DFT results

KSnBi (space group P63mc) | r2SCAN+rVV10 | mass per unit volume 5.34 g/cm³ | energy relative to competing phases 25 meV atom⁻¹ | E_coh 2.63 eV/atom
Ac2GeI2 (space group R-3m) | r2SCAN+D4 | mass per unit volume 6.29 g/cm³ | energy relative to competing phases -19 meV atom⁻¹
Bi5TlSr2 (space group I4/mmm, #139) | r2SCAN meta-GGA | mass per unit volume 9.17 g/cm³ | E_coh 2.62 eV/atom | Fermi-level density of states 0.52 per eV per atom
ReNbO6 (space group C2/m, #12), non-spin-polarized | r2SCAN meta-GGA | mass per unit volume 4.79 g/cm³ | E_coh 6.03 eV/atom
HgCsAs (space group P6_3/mmc, #194) | r2SCAN+rVV10 | mass per unit volume 6.60 g/cm³ | energy relative to competing phases -15 meV atom⁻¹ | E_coh 1.99 eV/atom | Fermi-level density of states 0.03 per eV per atom
K2NiCl6 (space group R-3m) | r2SCAN+rVV10 | mass per unit volume 2.74 g/cm³ | energy relative to competing phases 22 meV atom⁻¹ | E_coh 3.08 eV/atom
Pd3TlSe5 (space group P31m, #157) | r2SCAN meta-GGA | mass per unit volume 7.84 g/cm³ | energy relative to competing phases 82 meV atom⁻¹ | E_coh 3.33 eV/atom | Fermi-level density of states 0.46 per eV per atom
TiF4 (space group I4_122, #98) | r2SCAN meta-GGA | mass per unit volume 1.90 g/cm³ | energy relative to competing phases 113 meV atom⁻¹ | E_coh 5.15 eV/atom [measured: TiF4 (Pnma): density = 2.798 g/cm³ (293.7 K), cohesive energy = 5.06 eV per atom (heats of formation)]
Ta2O5 (space group Pmmm, #47) | r2SCAN meta-GGA | mass per unit volume 8.04 g/cm³ | energy relative to competing phases 340 meV atom⁻¹ | E_coh 7.05 eV/atom [measured: Ta2O5 (phase not stated): density = 8.2 g/cm³ (given as specific gravity); Ta2O5 (rhombic): cohesive energy = 7.1745 eV per atom (0 K)]
IrFe2 (space group I4_1/amd, #141) | r2SCAN meta-GGA | mass per unit volume 12.90 g/cm³ | energy relative to competing phases 107 meV atom⁻¹ | E_coh 5.55 eV/atom | Fermi-level density of states 0.70 per eV per atom
VCoB8 (space group P21212) | DFT (PBE) | mass per unit volume 4.36 g/cm³ | energy relative to competing phases 109 meV atom⁻¹ | E_coh 6.24 eV/atom | Fermi-level density of states 0.25 per eV per atom
Zn15Mn2Ce2 (space group R-3m, #166) | r2SCAN meta-GGA | mass per unit volume 7.40 g/cm³ | energy relative to competing phases 10 meV atom⁻¹ | E_coh 2.17 eV/atom | Fermi-level density of states 0.41 per eV per atom
Mn2Ba2As2O (space group C2/m, #12) | r2SCAN meta-GGA | mass per unit volume 5.65 g/cm³ | energy relative to competing phases -21 meV atom⁻¹ | E_coh 4.25 eV/atom
MnNiLi2O4 (space group P1, #1) | DFT (PBE) | mass per unit volume 4.62 g/cm³ | energy relative to competing phases 82 meV atom⁻¹ | E_coh 4.67 eV/atom
Ga4SiSe4 (space group I-4, #82) | DFT (PBE) | mass per unit volume 4.56 g/cm³ | E_coh 3.32 eV/atom
Ba2CuPdO4 (space group Pmmm) | r2SCAN meta-GGA | mass per unit volume 6.81 g/cm³ | energy relative to competing phases 62 meV atom⁻¹ | E_coh 4.70 eV/atom | Fermi-level density of states 0.25 per eV per atom
LuOF (space group P2_1/c, #14) | r2SCAN meta-GGA | mass per unit volume 8.74 g/cm³ | energy relative to competing phases -21 meV atom⁻¹ | E_coh 6.83 eV/atom
WZrO5 (space group Cmcm, #63) | DFT (PBE) | mass per unit volume 4.18 g/cm³ | energy relative to competing phases -10 meV atom⁻¹ | E_coh 7.03 eV/atom
Be2BO3F (space group R32, #155) | r2SCAN meta-GGA | mass per unit volume 2.24 g/cm³ | energy relative to competing phases -73 meV atom⁻¹ | E_coh 6.32 eV/atom
BeCu2SiTe4 (space group I-42m, #121) | r2SCAN meta-GGA | mass per unit volume 5.58 g/cm³ | energy relative to competing phases 32 meV atom⁻¹ | E_coh 3.35 eV/atom
Ir2LaSi2 (space group I4/mmm, #139) | r2SCAN meta-GGA | mass per unit volume 10.90 g/cm³ | energy relative to competing phases -87 meV atom⁻¹ | E_coh 6.63 eV/atom | Fermi-level density of states 0.31 per eV per atom
LiV2F6 (space group P42/mnm) | r2SCANh | mass per unit volume 3.70 g/cm³
UB (space group C2/m) | r2SCAN meta-GGA | mass per unit volume 15.63 g/cm³ | E_coh 6.21 eV/atom | Fermi-level density of states 1.094 per eV per atom
NaGeAsO5 (space group C2/c, #15) | DFT (PBEsol) | mass per unit volume 4.74 g/cm³
Bi2InIr2 (space group P6_3/mmc, #194) | r2SCAN meta-GGA | mass per unit volume 13.36 g/cm³ | energy relative to competing phases 127 meV atom⁻¹ | E_coh 4.23 eV/atom | Fermi-level density of states 0.27 per eV per atom
VGaO4 (space group Pnc2, #30), non-spin-polarized | r2SCAN meta-GGA | mass per unit volume 5.24 g/cm³ | E_coh 5.43 eV/atom
InFeCl3 (space group C2/c, #15) | r2SCAN+U+rVV10 | mass per unit volume 3.89 g/cm³
Ta2Ca4O9 (space group P3, #143) | r2SCAN meta-GGA | mass per unit volume 5.57 g/cm³ | energy relative to competing phases 54 meV atom⁻¹ | E_coh 6.61 eV/atom
Mg2Gd (space group Fd-3m, #227) | DFT (PBE) | mass per unit volume 4.29 g/cm³ | energy relative to competing phases 1 meV atom⁻¹ | E_coh 2.32 eV/atom | Fermi-level density of states 1.32 per eV per atom
InPa(BO3)2 (space group R-3) | r2SCAN meta-GGA | mass per unit volume 5.19 g/cm³ | energy relative to competing phases 83 meV atom⁻¹ | E_coh 6.52 eV/atom
LiBH4 (space group Cc) | r2SCAN meta-GGA | mass per unit volume 0.73 g/cm³ | energy relative to competing phases 9 meV atom⁻¹ | E_coh 3.22 eV/atom [measured: LiBH4 (Pnma): density = 0.68 g/cm³]
Fe2MnB (space group Pnma, #62) | DFT (PBE) | mass per unit volume 7.75 g/cm³ | energy relative to competing phases 64 meV atom⁻¹ | E_coh 5.20 eV/atom | Fermi-level density of states 1.06 per eV per atom